DFT results

We ran PBEsol on monoclinic SnPbHgO₂Cl₂ (Cm, #8) (remark: doubtful: the cell and its end members may not have kept one structure) and found that its mixing energy relative to Pb₂HgO₂Cl₂ and Sn₂HgO₂Cl₂ in the C2/m structure is -4.011 meV per atom.